DFT results

According to DD-RSH-CAM, In2Te5 (space group P1) has a calculated largest energy gap near the Fermi level of 1.285 eV and a calculated E_LUMO − E_HOMO of 1.285 eV.
At the HSE level, V_O[0] (next to 1 Cr, 1 Mn and 1 Te) in Cr₂MnTeO₈ (space group No. 65) (24-atom supercell) (remark: not the ground state) shows an electronic DOS in a window of about ±0.4 eV centered on the Fermi energy of 0.094 states/eV per atom, a spin polarisation near the Fermi level of 99.94 %, a net magnetic moment of the simulation cell (spin only) of 18 μ_B and a highest spin moment of any atom of 3.394 μ_B.
According to MACE-MPA-0 (machine-learned potential), YLaSi₂ (space group No. 38) has a ΔH_f of -0.75 eV per atom.
At the PET-OMat-S (machine-learned potential) level, a neutral Cd vacancy (site 2 of 2) in Mg3Cd3Zn2Se8 (space group P-4) (32-atom cell, from the pure elements) shows a formation energy of 3.21 eV.
At the HSE06+D3(BJ) level, NbTa₃S₈ (space group No. 166) (remark: doubtful: it includes the strain energy of another functional's geometry) shows a mixing energy relative to TaS₂ and NbS₂ in the R3̄m structure of -2.179 meV per atom.
According to SG4, a Zn₉Sc₂Ca(100) slab (space group No. 12) (12.8 Å thick film) (remark: doubtful: it includes the strain energy of another functional's geometry) has a surface energy σ of 1.36 J/m².
At the r2SCAN+D3(BJ) level, Mg_Bi in HBiSe₂O₆ (space group No. 36) (sublattice concentration 1/4) shows a calculated largest energy gap near the Fermi level of 3.596 eV and a calculated E_LUMO − E_HOMO of 0.385 eV.
At the MS0 level, In₄Cu₁₅ (space group No. 123) shows an electronic DOS in a window of about ±0.4 eV centered on the Fermi energy of 0.306 states/eV per atom.
At the LDA level, an AlZnCuPd(110) slab (space group No. 99) (12.9 Å thick film) (remark: doubtful: it includes the strain energy of another functional's geometry) shows a surface energy σ of 1.70 J/m².
According to WC, Cd₂TeSe (space group No. 115) (remark: doubtful: it includes the strain energy of another functional's geometry) has a mixing energy relative to CdSe and CdTe in the F4̄3m structure of 13.70 meV per atom.
At the AM05 level, the (101) surface of Y3Ge2 (space group P4/mbm) (5.5 Å film) shows a workfunction of 2.61 eV.
At the LDA level, the (112̄0) face of pilsenite (Bi₄Te₃) (4.5 Å thick film) (remark: doubtful: it includes the strain energy of another functional's geometry) shows a surface energy σ of 0.40 J/m².
At the PET-MAD-S 1.6 (machine-learned potential) level, GaAl₃Au₂Ti₂ (space group No. 69) shows a ΔH_f of -0.51 eV per atom.
At the HLE16 level, a RuPbTeO₆(112̄0) slab (space group No. 149) (7.9 Å thick film) shows a magnetic moment per atom of 0.07 μB/atom.
At the HSE level, V_Sc[0] in Ni₄ScMg (space group No. 216) (24-atom supercell, elemental reference states) (remark: doubtful: it includes the strain energy of another functional's geometry) shows a formation energy of 3.78 eV.
According to SevenNet-l3i5 (machine-learned potential), the (10-11) surface of RuCo6 (space group R-3) (4.1 Å film) has a surface energy σ of 2.54 J/m².
According to r²SCAN, Cuᵢ[0] in Mn₂CuGe₂ (space group No. 51) (30-atom supercell) has a displacement d_max of the most displaced host atom of 0.319 Å.
At the r²SCAN level, Sr3AsSb (space group Pmmn) shows an elastic Debye temperature θ_D of 223.4 K.
According to vdW-DF2, Mn substituting for Fe in Sr3Fe3Si2SbO14 (space group P321) (1 in 6) (remark: not the ground state) has a net magnetic moment of the simulation cell (spin only) of 28.99 μ_B and a highest spin moment of any atom of 4.009 μ_B.
According to v2-sregTM, Ag_Au[0] (next to 3 Ag, 7 Au and 2 Pt) in AgAu₄Pt (space group No. 36) (36-atom supercell) has an electronic DOS in a window of about ±0.4 eV centered on the Fermi energy of 0.348 states/eV per atom.
According to r2SCAN+D3(BJ)-ATM, Ag₆GeSO₈ (space group No. 141) has a ΔH_f of -0.87 eV per atom.
According to r2SCAN+rVV10, Ru_Pt in L10 PtNi (sublattice concentration 1/16) has an electronic DOS in a window of about ±0.4 eV centered on the Fermi energy of 0.983 states/eV per atom, a spin polarisation near the Fermi level of -54.33 %, a net magnetic moment of the simulation cell (spin only) of 22.5 μ_B and a highest spin moment of any atom of 1.810 μ_B.
According to r2SCAN+rVV10, Oᵢ[0] in Pt₅Nb₄Ge₅ (space group No. 1) (28-atom supercell, elemental reference states) has a formation energy of -1.46 eV.
According to HSE, the (100) surface of FePtCu2 (space group I-4m2) (7.4 Å film) has a calculated E_gap of 0.00 eV.
At the LDA level, MoTa₃S₆Se₂ (space group No. 44) shows an electronic DOS in a window of about ±0.4 eV centered on the Fermi energy of 0.551 states/eV per atom.
According to GGA-PBEsol, N substituting for S (3-fold site) in Ba2LaCu5S6 (space group C2/m) (1 in 12) (remark: doubtful: it relaxed to a cell whose proportions differ from the given one's by over 8%) has a net magnetic moment of the simulation cell (spin only) of 0.207 μ_B and a highest spin moment of any atom of 0.035 μ_B.
At the HSE level, a Pb₂AcNaS₄(100) slab (space group No. 139) (11.8 Å thick film) shows a calculated E_gap of 2.32 eV.
At the r²SCAN level, a neutral Y vacancy in SrYGa (space group P4/nmm) (24-atom cell) shows an electronic DOS in a window of about ±0.4 eV centered on the Fermi energy of 0.829 states/eV per atom.
At the HSE level, a Rb₂H₂Te(010) slab (space group No. 15) (11.8 Å thick film) shows an IP of 3.94 eV.
At the N12 level, a neutral La vacancy in La2CuGa4Al3 (space group P-4m2) (30-atom cell) (remark: doubtful: the average over energy may be far from the value at the Fermi level itself, and can even change the other way) shows an electronic DOS in a window of about ±0.4 eV centered on the Fermi energy of 0.357 states/eV per atom.
At the MACE-MPA-0 (machine-learned potential) level, AgNiPt₂ (space group No. 123) shows a cell volume per atom of 14.9 Å3/atom.
At the HSE level, Se_Mg in Al₂MgO₄ (space group No. 141) (sublattice concentration 1/4) (remark: doubtful: it includes the strain energy of another functional's geometry) shows a substitution energy of 8.55 eV.